DFT results

compound, space group, system, functional, result
hexagonal WRh3 (10-10), P6_3/mmc, 4.7 Å slab, HSE06, calculated band gap 0.00 eV
B20 nickel monosilicide, -, "vanadium dopant on a Ni site, site fraction 1/16", PBEsol, substitution energy -0.66 eV
cubic Be3ZnTe4, P-43m, "Ga_Be center, site fraction 1/12", HSE06, calculated widest gap near the Fermi level 1.474 eV; calculated gap between filled and empty levels 0.297 eV; net spin moment of the cell 1 μB; largest spin moment on one atom 0.247 μB
InGa6AlSb8, P1, "neutral Ga vacancy (site 1 of 6), 32-atom cell", r2SCAN+rVV10, calculated gap between filled and empty levels 0.000 eV